First-principles data

ordered AlAs0.75P0.25 (P63mc, No. 186) by LDA (remark: doubtful: it includes the strain energy of another functional's geometry) → energy of mixing from AlAs and AlP in the P63mc structure 2.620 meV/atom
ordered AlAs0.125P0.875 (P3m1, No. 156) by PBE+D3(BJ) (remark: doubtful: it includes the strain energy of another functional's geometry) → energy of mixing from AlAs and AlP in the P63mc structure 2.760 meV/atom